DFT results

* Al(C$_{2}$H$_{5}$)$_{3}$I* → Al(C$_{2}$H$_{5}$)$_{3}$* + I* on Al/Sc-terminated Al$_{3}$Sc(111): optB88-vdW//rev-vdW-DF2 (remark: the same calculation in rev-vdW-DF2 missed its lab check) activation barrier relative to the adsorbed reactant 0.09 eV